DFT results

In-Zn-O in the amorphous phase (In:Zn at. ratio 1:1), O atom (neighbours Zn at 2.01 Å (which has 4 O), Zn at 2.04 Å (4 O), In at 2.13 Å (5 O), In at 2.15 Å (5 O); 3.94 Å from the defect) at an O vacancy holding one H (charge +1; as H on metal; the missing O was bonded to 3 In; nearest metals In at 1.9 Å, In at 2.3 Å, In at 2.6 Å, Zn at 3.3 Å and Zn at 3.3 Å) by LAK ΔSCF on r2SCAN geometries (remark: not checked against measurements; a learned potential made the glass; includes a lasting rearrangement of the glass; without the cell's charged background, about 0.2 eV higher per unit of positive charge) → ΔEB(O 1s) with respect to the pristine-film O average -0.20 eV
cubic Y2O3 [Ia-3], Ge on Y's site next to a vacancy of O, charge -3, on the Y site with 6 O at 2.25 to 2.33 Å, atom: O with 1 Ge at 1.94 Å and 3 Y at 2.20 to 2.30 Å, 1.9 Å from the defect by HSE06 ΔSCF on r2SCAN geometries (remark: such values missed their lab check) → O 1s core-level shift (CLS) referenced to the ideal bulk crystal -0.63 eV
amorphous ZrO2 on amorphous Al2O3, O atom (bonded to 3 Zr at 2.07 to 2.23 Å; 3.2 Å from the defect's centre; 5.9 Å into the amorphous ZrO2 from the other interface) at an O vacancy (charge 0; 5.7 Å into the amorphous ZrO2 from the interface) in a stack by HSE06 ΔSCF (remark: atoms' shifts narrowly missed their lab check; one small model of the interface; includes a wider rearrangement of the stack) → ΔEB(O 1s) relative to the same atom in the defect-free system 0.06 eV
amorphous form of Ga2O3, O atom (of a hydroxyl; neighbours Ga at 1.96 Å (which has 5 O), Ga at 1.99 Å (5 O); H at 0.988 Å; 0.99 Å from the defect) at interstitial H (charge -1; as a hydroxyl; nearest metals Ga at 2.4 Å, Ga at 2.6 Å, Ga at 2.6 Å, Ga at 2.7 Å and Ga at 2.8 Å) by r2SCAN ΔSCF (remark: a learned potential made the glass; metals trap two of the electrons; includes a lasting rearrangement of the glass; without the cell's charged background, about 0.2 eV higher per unit of positive charge) → ΔEB(O 1s) with respect to the pristine-film O average 0.11 eV
rhombohedral LaAlO3 [R-3c, no. 167], complex formed by an Al monovacancy and Mg substituting for Al, charge -2, atom: O with 1 O at 1.49 Å, 1 Al at 2.09 Å and 4 La at 2.59 to 2.82 Å, 1.8 Å from the defect by r2SCAN ΔSCF (remark: such values missed their lab check) → O 1s core-level shift (CLS) referenced to the ideal bulk crystal 1.93 eV, O 1s BE shift due to initial-state effects, relative to the perfect lattice 2.18 eV, ΔEB(O 1s) due to final-state effects (vs. the pristine host) -0.25 eV
hydroxylated h-La2O3(0001) with 10.0 OH nm⁻², surface O atom (bonded to 3 La, and to Al of the adsorbate; 0.3 Å below the adsorbate-free surface's top heavy atom; one of 2 alike) beside the adsorbed product of the step O-H* + O-AlMe(OiPr)* → (O)2Al(OiPr)* + CH4 (earlier: AlMe2(OiPr) monomer binds at O-H and loses Me as CH4), θ = 0.83 nm⁻² by PBEsol ΔSCF on r2SCAN+rVV10 geometries (remark: its lab check passed, but had no case like this; one of several forms of this termination; the surface is metastable, as it has a lower form; the substrate's O line converged slowly; the product may have lower forms; a little less sure, as it converged slowly) → ΔEB(O 1s) relative to the substrate line 0.54 eV
amorphous InGaZnO4 of low density (5.24 g/cm³), O atom (neighbours Ga at 1.85 Å (which has 4 O), In at 2.06 Å (4 O), In at 2.10 Å (4 O); 2.82 Å from the defect) at an O vacancy with one H 3.7 Å away (charge -1; as H on metal; the missing O was bonded to 1 In and 2 Zn; the metals nearest to the vacant site are In at 1.7 Å, Zn at 1.8 Å, Zn at 1.9 Å, Zn at 2.5 Å and Zn at 3.2 Å) by HSE06 ΔSCF on r2SCAN geometries (remark: not checked against measurements; a learned potential made the glass; metals trap two of the electrons, and in HSE06 such forms are almost never as stable as charge +1; without the cell's charged background, about 0.2 eV higher per unit of positive charge) → ΔEB(O 1s) with respect to the pristine-film O average 0.33 eV
m-ZrO2, complex formed by Ti substituting for Zr and Ge substituting for Zr, charge -2, atom: O with 1 Ti at 1.85 Å, 1 Ge at 2.02 Å and 1 Zr at 2.18 Å, 1.9 Å from the defect by PBEsol ΔSCF on r2SCAN geometries (remark: such values missed their lab check) → O 1s core-level shift relative to the same site in the perfect crystal -0.34 eV, O 1s XPS chemical shift vs. the mean of all oxygen sites in the defect-free crystal -0.56 eV
bare (110) surface of rutile TiO2, O atom (in C5H7O2; bonded to C, and to Ti of the surface; one of 2 alike) of reacted acetylacetone (enol) (split into C5H7O2 (on Ti) and H (on O)), θ = 0.87 nm⁻² by PBEsol ΔSCF on r2SCAN+rVV10 geometries (remark: not checked against measurements; other products may be lower) → core-level shift (CLS) of O 1s with respect to O bound to C in the free acetylacetone molecule 0.14 eV
amorphous Al2O3 capacitor with TiN(001) electrodes and 5.2 excess O atoms per nm², O atom (bonded to 4 Al at 1.84 to 2.18 Å; 2.9 Å from the defect's centre; 5.0 Å into the amorphous Al2O3 from the electrode's outer plane) at an O vacancy (2.1 Å into the amorphous Al2O3 from the electrode's outer plane) in a stack by r2SCAN ΔSCF (remark: atoms' shifts narrowly missed their lab check; one small model of the interface; the stack has a lower, rebuilt form; the shift's zero is unsure by a few tenths of an eV) → O 1s core-level shift (CLS) referenced to the average binding energy 3 to 5.5 Å from the metal in amorphous Al2O3 with the defect absent 1.82 eV
amorphous In-Ga-Zn oxide (In:Ga:Zn = 1:4:1), O atom (neighbours Ga at 1.87 Å (which has 5 O), Ga at 1.92 Å (5 O), In at 2.10 Å (5 O)), defect-free, quenched sample 8 by LAK ΔSCF on r2SCAN geometries (remark: not checked against measurements; a learned potential made the glass) → ΔEB(O 1s) with respect to the pristine-film O average -0.26 eV
amorphous In-Ga-Zn oxide (In:Ga:Zn = 1:3:2), O atom (neighbours Ga at 1.86 Å (which has 4 O), Zn at 2.03 Å (4 O), Zn at 2.11 Å (4 O), In at 2.27 Å (6 O)), defect-free, quenched sample 8 by LAK ΔSCF on r2SCAN geometries (remark: not checked against measurements; a learned potential made the glass) → ΔEB(O 1s) with respect to the pristine-film O average 0.15 eV
a-SiO2 on a-InGaZnO4, O atom (bonded to 1 H at 0.97 Å, 1 Ga at 1.89 Å and 1 In at 2.22 Å; bonded to the added H; 6.3 Å into the amorphous InGaZnO4 from the interface) at C on O's site with added H (charge +7; 4.5 Å into the amorphous InGaZnO4 from the interface) in a stack by HSE06 ΔSCF (remark: atoms' shifts narrowly missed their lab check; one small model of the interface; includes a wider rearrangement of the stack; an unsure alignment; atoms move off their sites) → ΔEB(O 1s) relative to the same atom in the defect-free system 2.00 eV
MgO [Fm-3m], Na on Mg's site next to a vacancy of O, charge -1, atom: O with 5 Mg at 2.01 to 2.09 Å and 1 Na at 2.24 Å, 2.2 Å from the defect by PBEsol ΔSCF on r2SCAN geometries (remark: such values missed their lab check) → O 1s core-level shift (CLS) referenced to the ideal bulk crystal -0.77 eV
HfO2/SiO2 bilayer on (001) silicon, O atom (bonded to 3 Hf at 1.98 to 2.16 Å; 1.6 Å from the defect's centre; 0.9 Å into the amorphous HfO2 from the SiO2/HfO2 interface nearest the channel's upper face) at an O vacancy (charge 0; 1.6 Å into the amorphous HfO2 from the SiO2/HfO2 interface nearest the channel's upper face) in a stack by HSE06 ΔSCF (remark: atoms' shifts narrowly missed their lab check; one small model of the interface; atoms move off their sites; the defect has rebonded away from its first site) → ΔEB(O 1s) relative to the same atom in the defect-free system -0.73 eV
a-HfO2 on a-InGaZnO4, O atom (bonded to 1 O at 1.46 Å and 2 Hf at 2.25 to 2.29 Å; bonded to the added O; 1.9 Å into the amorphous HfO2 from the interface) at interstitial O (charge 0; 0.5 Å into the amorphous HfO2 from the interface) in a stack by r2SCAN ΔSCF on HSE06 geometries (remark: atoms' shifts narrowly missed their lab check; one small model of the interface) → ΔEB(O 1s) relative to the same atom in the defect-free system 2.44 eV